Computed values

HISS run on Mo3TaSe2S4Te2 (Cm) finished: calculated band gap = 0.0 eV
PBEsol+D3 run on Cu2B2SSe3 (C2), Ag substituting for Cu, 1 in 8 (remark: doubtful: it includes the strain energy of another functional's geometry) finished: substitution energy = 0.5 eV
mBEEF run on AlTi2C MAX phase (P63/mmc) finished: D(E) averaged from about 0.4 eV below to about 0.4 eV above EF = 0.371 states/eV per atom
DFT-r2SCAN run on Pd3S (Cmcm), substitutional phosphorus impurity at the sulfur site (P_S), 1 in every 8 substituted finished: substitution energy = -0.5 eV
r2SCAN+SOC run on OsLi4H6 (R-3c), substitutional rhodium impurity at the osmium site (Rh_Os), 1 in every 4 substituted (remark: doubtful) finished: M_tot per cell = 0.394 Bohr magnetons, largest on-site spin moment = 0.143 Bohr magnetons, maximum absolute m_orb over all atomic sites = 0.002 Bohr magnetons
DFT-HSE06 run on NbRbFr2Te4 (I-42m) finished: calculated largest gap near EF = 1.935 eV, calculated HOMO-LUMO gap = 1.935 eV
rVV10 run on Zr3HfSe6Te2 (Cm), substitutional chlorine impurity at the selenium site (Cl_Se) (site 4 of 6), 1 in every 24 substituted finished: substitution energy = -0.7 eV
DFT-PBEsol run on Zn2Hg2CdTe5 (C2) finished: Debye temperature ΘD from the average sound velocity = 170.3 K
r2SCAN+D3(BJ) run on Pt2Sn2TiSe10 (C2/m) finished: mean layer spacing = 5.923 Å
DFT-HSE06 run on NiCoZr2(010) (P21/m), film 4.0 angstroms in thickness finished: calculated band gap = 0.0 eV
HSE06+D3(BJ) run on Ru8SeCl19Br4 (Amm2) finished: D(E) averaged from about 0.4 eV below to about 0.4 eV above EF = 0.303 states/eV per atom
DFT-r2SCAN run on Sn4Co(001) (I41/acd), film 11.5 angstroms in thickness finished: vacuum work function = 4.5 eV